Simulation summary

According to rev-vdW-DF2//r2SCAN+rVV10, the reaction [C4H9S]* + CCTBA → [C4H9S]Co2(CO)5(C6H10)* + CO (CCTBA = dicobalt hexacarbonyl tert-butylacetylene) at a full inhibitor layer of butanethiol (bound by BuSH → C4H9S* + ½ H2; 5.6 per nm²) on TiN (100), bare (supercell area of 1.78 nm²) (remark: not checked against measurements; from a constrained structure, not a true saddle; the reference layer relaxed to a lower form) has a transition-state energy (relative to the separated reactants) of 6.09 eV. At the optB88-vdW//r2SCAN+rVV10 level, the reaction C7H18NO3Si* + H* → C7H19NO3Si at a full inhibitor layer of (3-aminopropyl)triethoxysilane (bound by APTES + H* → SiC7H18NO2* + C2H6O; 0.9 per nm²) on amorphous Al2O3 with 7.2 OH per nm² (1.11 nm² cell) (remark: r2SCAN+rVV10 missed its lab check on layers' densities and losses; one patch of a glass that a learned potential made; the slab has a lower form) shows an activation barrier of 0.76 eV, a largest barrier from a minimum on the path itself of 0.86 eV, a reaction energy (to the adsorbed products) of 0.58 eV, a reaction energy (to the separated products) of 2.73 eV and a desorption energy of the gaseous product of 2.15 eV.